Simulation summary

When Sr2NpVO6 (#14) is calculated with r2SCAN, the energy above hull (E_hull) is 56 meV/atom, the E_coh is 6.15 eV/atom, the mass density is 6.86 g/cm³ and the E_form (SOC) is -3.197 eV/atom.